First-principles data

Crystal  Symmetry  Functional  Formation energy per atom [eV/atom]
calcium thiogallate (CaGa2S4)  I-4, No. 82  vdW-DF3-opt2  -1.1